Simulation summary

TbFeSi [P4/nmm], compare: mixture | DFT-PBEsol (remark: 4f moments left out) | maximum local magnetic moment (PBEsol): 0.00 Bohr magnetons